Simulation summary

gas-phase reaction MnCp(CO)2(PEt3) → MnCp(CO)2 + PEt3 | a collision-limit estimate on r²SCAN-D4//PBE0-D3(BJ) (remark: not checked against measurements; a ground state's spin is unsure) | log₁₀ of the upper-bound high-pressure-limit rate coefficient in s⁻¹ at 200 °C -3.7 | log₁₀ of the upper-bound high-pressure-limit rate coefficient in s⁻¹ at 300 °C 0.8 | log₁₀ of the upper-bound high-pressure-limit rate coefficient in s⁻¹ at 400 °C 3.9
Ru(10-15) with adsorbed HCOOH | rev-vdW-DF2 (remark: this method missed its lab check on binding energies; some starts fell apart, so it may be short-lived) | adsorption Gibbs free energy ΔG_ads(T, p) at T = 200 °C and p = 10 Pa, harmonic approximation -0.04 eV | adsorption Gibbs free energy ΔG_ads(T, p) at T = 300 °C and p = 10 Pa, harmonic approximation 0.22 eV | adsorption Gibbs free energy ΔG_ads(T, p) at T = 400 °C and p = 10 Pa, harmonic approximation 0.48 eV
loss of a C atom from CHCH(C)O* to the Ir(211) surface, leaving CHCHO* + C* | RPBE//rev-vdW-DF2 (remark: not checked against measurements) | reaction energy relative to isolated adsorbed species, without coadsorbate interactions -0.94 eV
SiCl2 on a Si(100)-(2×1) slab whose dimers each hold one OH and one H, with all OH on the same side of the row, coverage 0.85 per nm², reacted: SiOHCl2 (with OH from the surface, on Si) | RPBE-D3//r²SCAN+rVV10 (remark: not checked against measurements; other products may be lower) | reactive chemisorption energy, gas-phase reference (negative = exothermic) -2.27 eV
gaseous MgI2⁻, doublet, anion of: magnesium diiodide | ωB97X-D3(BJ) | Hirshfeld partial charge on magnesium 0.01 e | Hirshfeld charge on each I atom -0.51 e | Hirshfeld Nα − Nβ for the Mg atom 0.82 | unpaired spin population on each iodine from Hirshfeld analysis 0.09
rhombohedral BaTiO3, B atom occupying an O lattice site (B_O) | DFT-HSE06 (remark: an unsure finite-size correction) | 300 K emission peak width (FWHM) for capture of a VBM hole by the +4 charge state 0.67 eV
am-InGaZnO4, O atom (bonded to 1 In, 1 Ga and 1 Zn; to 1 In, 2 Ga and 1 Zn without the defect; 3.60 Å from the defect) at interstitial H (charge -1; as a hydroxyl; nearest metals Ga at 2.5 Å, In at 2.7 Å, In at 2.9 Å, In at 2.9 Å and Zn at 3.0 Å) | HSE06 on r²SCAN geometries (remark: such values missed their lab check; a learned potential made the glass; it may ionize in a larger cell; metals trap two of the electrons, and in HSE06 such forms are almost never as stable as charge +1; includes a lasting rearrangement of the glass) | ¹⁷O quadrupolar coupling constant C_Q 4.37 MHz
breaking of the silicon-silicon bond in Si(OH)3-SiH3 (a molecular model of silicon) by liquid water, 2 further explicit waters, in pure water, associative path | DLPNO-CCSD(T)/CBS//B3LYP-D4 plus ωB97M-V/SMD solvation (remark: this method missed its lab check; the change with temperature is unreliable) | log10(k_Eyring/s⁻¹) per bond at 80 °C in pure water -4.8 | log10(k_Eyring/s⁻¹) per bond at 160 °C in pure water -3.5
amorphous In-Ga oxide (In:Ga = 1:2), In atom (neighbours O at 2.10, 2.14, 2.19, 2.23, 2.28 and 2.41 Å; H at 2.05 Å; nearest metal Ga at 3.13 Å; 2.05 Å from the defect) at an O vacancy holding two H (charge +1; as two H on metals; the missing O was bonded to 1 In and 2 Ga; nearest metals Ga at 1.8 Å, In at 2.4 Å, In at 3.1 Å, Ga at 3.3 Å and Ga at 3.4 Å) | DFT-r2SCAN (remark: a learned potential made the glass; this method's Ga and In couplings were 30 to 70% too small in two measured radicals; the isotropic part lacks core polarization; this form is never the stable one in HSE06) | A_iso(¹¹⁵In) -102 MHz | smallest-magnitude principal value of the ¹¹⁵In hyperfine tensor -79.0 MHz | principal hyperfine parameter Aii of ¹¹⁵In (second largest in magnitude) -109 MHz | largest-magnitude eigenvalue of the In-115 hyperfine matrix -118 MHz
an interstitial O2 molecule in amorphous In2O3, at a site beside a void where it rests at charge 0 as a triplet O2 molecule, with O bonded to no metal, and O bonded to no metal, Fermi level at the conduction band minimum, against O2 gas | DFT-r2SCAN (remark: a learned potential made the glass; not checked against measurements, and a related check on crystals missed; without dispersion; one site in one model) | defect formation energy E^f[X^q] for q = 0 0.42 eV
gas-phase dissociative electron attachment e⁻ + PMe2(SMe) → PMe2 + SMe⁻ | B2GP-PLYP-D3(BJ)//ωB97X-D3(BJ) (remark: not checked against measurements) | thermodynamic energy threshold E_thr at 0 K 1.07 eV
HfO2 in the monoclinic P21/c phase with cation-site fractions of 3.12% Y and 3.12% Gd and a compensating O-site vacancy fraction of 1.56%, stress-free, one quasi-random Hf30YGdO63 cell | r²SCAN+rVV10 | mean static k value at fixed strain 17.2 | minimum principal static dielectric constant (clamped, constant strain) 14.4 | intermediate principal value of the clamped static dielectric tensor 18.0 | highest principal static k value at fixed strain 19.3
the gas-phase dissociative ionization e⁻ + Zr(vinyl)Cl3 → Zr(vinyl)Cl2⁺ + Cl + 2 e⁻ | ωB97M-V//ωB97X-D3(BJ) (remark: not checked against measurements) | thermodynamic energy threshold E_thr at 0 K 11.93 eV
Si27C18O45H54 model of organosilicate glass (SiCOH) with a methyl-to-silicon ratio of 2:3, reaction Si-CH3 + CH3OH → Si-OCH3 + CH4 of one molecule with one Si-CH3 bond, at one 1.83 Å bond picked as typical, with the attacked Si bonded to 3 O and 1 C, and the leaving C to 3 H and 1 Si at angles of 108°, 111° and 113° to the bond | transition-state theory on r²SCAN+rVV10 (remark: not checked against measurements; the glass is a bond-switching model; no tunnelling or back reaction) | log10 of the frequency factor in s⁻¹ at 900 °C, zero-point term included 12.6
(110) surface of molybdenum carrying 3.6 O per nm² on the terrace, etch step *MoO + *O → MoO2(g) (the Mo is an adatom, and takes O from the terrace), 1.12 nm² cell | rev-vdW-DF2//r²SCAN+rVV10 (remark: not checked against measurements) | activation energy barrier 0.33 eV | reverse barrier height referenced to the adsorbed products 0.51 eV
Si-O bond breaking by OH⁻(aq) in SiO2 modeled as a Si(OH)2F-OSi(OH)3 cluster, no further explicit waters, etchant at 1 mol/L, associative path | ωB97M-V/SMD//B3LYP-D4 (remark: this method missed its lab check; with so few waters the separated reactants lie too high, so the etchant seems too reactive) | ΔE‡_elec(gas) contribution to ΔG‡ (25 °C) 43.1 kJ/mol | implicit solvation term in ΔG‡ (25 °C) 1.3 kJ/mol | zero-point correction to the Gibbs free energy barrier at 25 °C -4.6 kJ/mol | thermal enthalpy term in the activation free energy at 25 °C -0.1 kJ/mol | entropic contribution (−TΔS‡) to the Gibbs free energy of activation at 25 °C -1.2 kJ/mol
restructured hydroxylated hexagonal La2O3(0001) carrying OH, following ligand exchange of 7.5 OH nm⁻² for Cl, reaction OH(surface) + HCl(g) → Cl(surface) + H2O(g), 1.20 nm² cell | r²SCAN+rVV10 (remark: not checked against measurements; a rebuilt layer, which a real surface needn't reach) | integral reaction energy at this coverage, averaged from zero coverage -0.76 eV | mean differential reaction energy over the coverage step from 5.0 per nm² to this coverage -0.36 eV
dissociation step [Cd(NO3)(H2O)5]⁺ = [Cd(NO3)(OH)(H2O)4] + H⁺ (aqueous), ligand, in any protonation state: nitrate | r²SCAN-D4/SMD//B3LYP-D4 with no outer waters and a literature proton hydration energy (remark: the same calculation in ωB97M-V/SMD missed its lab check; the method's mean absolute error on like measurements is 4.0 log units) | −log Ka at 25 °C 12.8
fourth transition state in the aqueous cleavage of the Ge-O bond of Ge(OH)F2-OGe(OH)3 (a cluster model of GeO2) by HF2⁻, 3 further explicit waters, etchant at 1 mol/L, associative path; at this point: Ge-O breaks | ωB97M-V/SMD//B3LYP-D4 | Wiberg bond order between the central Ge and the leaving O 0.04 | IAO partial charge of the central Ge 1.90 e | IAO charge on the leaving O -0.88 e
Pt3Ti (Pm-3m), antiphase boundary on (111), with a shift of 1/2[1-10] | LDA on r²SCAN geometries (remark: the same calculation in r2SCAN missed its lab check) | planar fault energy 272 mJ/m²
pristine Cu(111), reaction FC6H4NH2 → C6H5FN* + H* (by C-H scission), 0.88 nm² cell | RPBE//r²SCAN+rVV10 (remark: r2SCAN+rVV10 missed its lab check on barriers) | Ea from the adsorbed state 1.38 eV | transition-state energy relative to the separated reactants 1.81 eV
gaseous RuCl3Br⁻, quartet, anion of: bromotrichlororuthenium | ωB97M-V//ωB97X-D3(BJ) | E(sextet) − E(quartet) 0.20 eV | doublet–quartet electronic energy gap (ED − EQ) 0.35 eV
HfZrO4 (Pc, monoclinic), N in an interstitial position (N_i), an ordered alloy, in its lowest form at each charge | DFT-HSE06 (remark: the supercell may bias an open shell's anisotropy; not checked against measurements) | formation energy change ΔE_form of the defect in charge state 0 for a -1.5% hydrostatic change in cell volume 151 meV | formation energy change ΔE_form of the defect in charge state 0 for a +1.5% hydrostatic change in cell volume -150 meV | change in defect formation energy at -2% biaxial strain in the (001) plane for charge state 0 131 meV | change in defect formation energy at +2% biaxial strain in the (001) plane for charge state 0 -123 meV | change in defect formation energy at -1% strain under uniaxial stress along [100], charge state 0 33 meV | change in defect formation energy at +1% strain under uniaxial stress along [100], charge state 0 -33 meV
scission of SiFI3* into SiI3* and F* on the (011) face of PtSi terminated by Si (axes b < a < c) | RPBE//rev-vdW-DF2 (remark: the path may rise further; only an estimate, as no saddle converged; further bonds break past the saddle) | transition-state energy referenced to the vapour-phase reactant 0.62 eV
Y2AlGe3 (Pnma, orthorhombic), r2SCAN structure, axes b < a < c | DFT-HSE06 | ballistic-limit conductance per cross-sectional area, current crossing the (001) plane 0.177 ×10¹⁵ S/m² | ballistic-limit conductance per cross-sectional area, current crossing the (100) plane 0.371 ×10¹⁵ S/m² | ballistic-limit conductance per cross-sectional area, current crossing the (010) plane 0.190 ×10¹⁵ S/m² | ballistic-limit conductance per cross-sectional area, current crossing the (110) plane 0.274 ×10¹⁵ S/m² | ballistic-limit conductance per cross-sectional area, current crossing the (101) plane 0.354 ×10¹⁵ S/m² | ballistic-limit conductance per cross-sectional area, current crossing the (011) plane 0.189 ×10¹⁵ S/m²
reaction Rh(acac)(CO)2* → Rh(acac)(CO)* + CO* on Si-terminated MnP-type RhSi(011) (axes b < a < c), acac: acetylacetonate | RPBE//rev-vdW-DF2 (remark: a lower path, on which other bonds change too, may exist) | activation energy (Ea) relative to the adsorbed reactant state 0.91 eV | transition-state energy referenced to the vapour-phase reactant 0.00 eV
the gas-phase reaction GeH3(NCO) → GeH2 + HNCO | r²SCAN-D4//PBE0-D3(BJ) (remark: not checked against measurements) | HTS − H_reactants at 298 K, single step 226.2 kJ/mol
180° domain wall on the (100) plane of Pca2_1 HfO2, with the tetragonal pattern kept and the polar layers in register, at +1% biaxial strain across the polar axis | HSE06 on r²SCAN+rVV10 geometries (remark: not checked against measurements) | theoretical energy gap (of a single domain, on the supercell's k-mesh) 6.09 eV | theoretical energy gap (with the walls, on the supercell's k-mesh) 5.99 eV | valence-band edge shift with respect to the single domain 0.04 eV | ΔE_CBM (vs. single domain) -0.06 eV
Ge (Fd-3m) with Te on 3.12% of the Ge sites (1.4×10²¹ cm⁻³), periodic array of neutral dopants, at the undoped r2SCAN lattice, no spin-orbit coupling, conduction band edge taken at L | LAK on r²SCAN geometries (remark: the same calculation in HSE06 missed its lab check) | theoretical change in the gap between the host-like VBM and CBM on doping -0.021 eV
monoclinic HfO2(001) between TiN(111) electrodes, O atom (bonded to 2 Hf at 2.11 to 2.36 Å and 3 Ti at 2.12 to 2.38 Å; 1.4 Å outside the electrode's outer plane) in a stack | PBEsol ΔSCF on r²SCAN geometries (remark: atoms' shifts narrowly missed their lab check; one small model of the interface; the oxide's binding energies are probably too high) | Fermi-level-referenced O 1s binding energy (calibrated with one measured line) 531.72 eV
gas-phase conversion of TaF5 to TaClF4 via protonolysis by HCl with release of HF | ωB97X-D3(BJ) | r(Ta–F) of the reacting bond in the first reactant 1.85 Å | Ta-F Mayer BO (reacting bond, reactant 1) 1.07 | q_Hirshfeld(Ta) in the first reactant 1.04 e | second reactant's reacting H–Cl bond length 1.28 Å | BO_Mayer(H–Cl) of the reacting bond in reactant 2 0.99
4H-SiC, Re atom occupying a Si lattice site (Re_Si), on the 2b site with 4 C neighbours at a mean 1.89 Å | G0W0@r²SCAN + r²SCAN relaxation energies (remark: spin-orbit coupling matters here, and is left out; less sure for a partly filled d or f shell; a charge may not be stable; an unsure finite-size correction; the host's gap may be too narrow; not converged with the cell's size; not checked against measurements) | (3+/2+) level relative to the valence band maximum 0.01 eV